Simulation summary

At the r²SCAN level, a lead-for-sodium substitution (4-fold site) in Ga<sub>2</sub>Na<sub>2</sub>O<sub>2</sub>SSe [Pm, no. 6] (1 in 8) shows a lattice parameter a of 5.688 Å, a unit cell dimension b of 3.725 Å, a c-axis lattice parameter of 7.456 Å, an average distance from the impurity site to the 2 nearest atoms of 2.865 Å and a relative variation of the volume per atom of 3.293 %.

At the r2SCAN+D3(BJ) level, an aluminum-for-hafnium substitution in hafnium trisulfide [P2<sub>1</sub>/m, no. 11] (1 in 8) shows a lattice parameter a of 5.074 Å, a unit cell dimension b of 3.605 Å, a c-axis lattice parameter of 9.086 Å, an average distance from the impurity site to the 8 nearest atoms of 2.704 Å and a relative variation of the volume per atom of 1.249 %.